Computed values

TiCaO₂Te in P3m1 was studied in DFT (PBE), where its softest optical mode frequency at q = 0 (negative if unstable) equals 103.4 cm⁻¹.
Zn2STe in R3m (+2.25% uniaxial strain along [0001]) was studied in DFT (PBEsol), where its softest optical mode frequency at q = 0 (negative if unstable) equals 43.27 cm⁻¹.
intermetallic PtAu in P-6m2 (biaxially strained by +1.5% in the (0001) plane) was studied in EAM (force field), where its softest optical mode frequency at q = 0 (negative if unstable) equals 69.55 cm⁻¹.
TiSiC₂ in P3m1 was studied in PET-MAD-S 1.6 (machine-learned potential), where its softest optical mode frequency at q = 0 (negative if unstable) equals 119.8 cm⁻¹.
Within SevenNet-l3i5 (machine-learned potential), spinel zinc indate in Fd-3m is found to have a softest optical mode frequency at q = 0 (negative if unstable) of 74.36 cm⁻¹.
Within WC, lutetium orthotantalate in Cmmm is found to have a softest optical mode frequency at q = 0 (negative if unstable) of -75.61 cm⁻¹.
Within MACE-MPA-0 (machine-learned potential), zinc-blende mercury(II) selenide in F-43m (biaxially strained by +4.5% in the (001) plane) is found to have a softest optical mode frequency at q = 0 (negative if unstable) of 89.89 cm⁻¹.
Within SevenNet-l3i5 (machine-learned potential), Co2GaSn in P4/mmm (remark: doubtful: it relaxed to a cell whose proportions differ from the given one's by over 8%) is found to have a softest optical mode frequency at q = 0 (negative if unstable) of 74.47 cm⁻¹.
intermetallic TiMoCoPt in F-43m was studied in DFT (PBE) (remark: not the ground state), where its softest optical mode frequency at q = 0 (negative if unstable) equals 143.4 cm⁻¹.
vanadium(IV) selenide in P-3m1 was studied in PBE+D3(BJ) (remark: not the ground state), where its softest optical mode frequency at q = 0 (negative if unstable) equals 147.9 cm⁻¹.
Within GFN1-xTB (tight binding), SiGe in P3m1 is found to have a softest optical mode frequency at q = 0 (negative if unstable) of 57.04 cm⁻¹.
Ti₂PdNiSi₄ (titanium palladium nickel silicide) in Pm was studied in DFT (PBEsol), where its softest optical mode frequency at q = 0 (negative if unstable) equals 96.32 cm⁻¹.
CdZnO2 in P3m1 was studied in DFT (PBEsol), where its softest optical mode frequency at q = 0 (negative if unstable) equals 32.93 cm⁻¹.
Within PET-OMAD-S+D3(BJ) (machine-learned potential), SnGeSiN₄ in Pm is found to have a softest optical mode frequency at q = 0 (negative if unstable) of -37.67 cm⁻¹.
Experiment gives unstrained K2NaAlF6 (elpasolite, Fm-3m) a refractive index of 1.376 (at 589 nm). Within r2SCAN meta-GGA, dipotassium sodium aluminum hexafluoride in Fm-3m (biaxially strained by -2.25% in the (111) plane) is found to have a softest optical mode frequency at q = 0 (negative if unstable) of 58.33 cm⁻¹, a mean electronic dielectric constant ε_∞ of 1.964, an orientationally averaged refractive index in the long-wavelength limit of 1.401 and an optical anisotropy Δn (n_e − n_o) of 0.000.
Within SevenNet-0 (machine-learned potential), TaNb₃O₈ (tantalum niobium oxide) in Pmmm is found to have a softest optical mode frequency at q = 0 (negative if unstable) of 51.89 cm⁻¹.
Within rigid-ion Morse (force field), SnBa₆SiO₁₀ in I-42m is found to have a softest optical mode frequency at q = 0 (negative if unstable) of 57.14 cm⁻¹.
Within MACE-MPA-0 (machine-learned potential), intermetallic Pt₂Fe₃ in Immm is found to have a softest optical mode frequency at q = 0 (negative if unstable) of 75.24 cm⁻¹.
Within DFT (PBE), anti-K2NiF4-type Ca₄Sb₂O is found to have a softest optical mode frequency at q = 0 (negative if unstable) of 56.35 cm⁻¹.
Within DFT-LDA, ZrPdS₄ (zirconium palladium sulfide) in P2/m is found to have a softest optical mode frequency at q = 0 (negative if unstable) of -114.2 cm⁻¹.
Within Stillinger-Weber (force field), CdHgTe₂ (cadmium mercury telluride) in P3m1 is found to have a softest optical mode frequency at q = 0 (negative if unstable) of 45.31 cm⁻¹.
SnSi5 in P3m1 (+2.4% shear strain between [0001] and [11-20]) was studied in PET-MAD-S 1.6 (machine-learned potential), where its softest optical mode frequency at q = 0 (negative if unstable) equals 69.88 cm⁻¹.
Within PET-MAD-S 1.6 (machine-learned potential), In₅P₂As₃ in Imm2 is found to have a softest optical mode frequency at q = 0 (negative if unstable) of 45.28 cm⁻¹.
InGaN₂ (indium gallium nitride) in P3m1 (biaxially strained by +1.5% in the (0001) plane) was studied in PET-OMAD-S (machine-learned potential), where its softest optical mode frequency at q = 0 (negative if unstable) equals 102.6 cm⁻¹.
InAl₃Sb₄ (indium aluminum antimonide) in Pmm2 ((100)-plane biaxial strain: -2.25%, cell clamped out of plane) was studied in DFT (PBE), where its softest optical mode frequency at q = 0 (negative if unstable) equals 41.29 cm⁻¹.
PbSiP2 in R3m (at 1 GPa) was studied in PBE+D3(BJ), where its softest optical mode frequency at q = 0 (negative if unstable) equals 58.93 cm⁻¹.
When unstrained CaH2O2 (P-3m1) is measured, the refractive index is 1.574 (at 589 nm). When unstrained CaH2O2 (portlandite, P-3m1) is measured, the size of the birefringence is 0.029 (optically negative). portlandite (CaH₂O₂) (biaxially strained by +1.5% in the (0001) plane) was studied in PBE+D3(BJ), where its softest optical mode frequency at q = 0 (negative if unstable) equals 243.7 cm⁻¹, its mean electronic dielectric constant ε_∞ equals 2.719, its orientationally averaged refractive index in the long-wavelength limit equals 1.649 and its optical anisotropy Δn (n_e − n_o) equals -0.076.
Ga2Al2As3Sb in Pm (on the lattice of Ga2Al2P3Sb) was studied in DFT (PBEsol), where its softest optical mode frequency at q = 0 (negative if unstable) equals 46.03 cm⁻¹.
Within MACE-MPA-0 (machine-learned potential), CsLiTa2O6 in R3m is found to have a softest optical mode frequency at q = 0 (negative if unstable) of 102.2 cm⁻¹.
GeZnO₂ in P3m1 was studied in SevenNet-l3i5 (machine-learned potential) (remark: doubtful: it relaxed to a cell whose proportions differ from the given one's by over 8%), where its softest optical mode frequency at q = 0 (negative if unstable) equals 56.58 cm⁻¹.
B₃AlN₂P₂ in P3m1 was studied in MACE-MPA-0 (machine-learned potential), where its softest optical mode frequency at q = 0 (negative if unstable) equals 133.1 cm⁻¹.
hcp metallic silver in P6₃/mmc (+0.5% uniaxial strain parallel to [0001]) was studied in EAM (force field), where its softest optical mode frequency at q = 0 (negative if unstable) equals 62.32 cm⁻¹.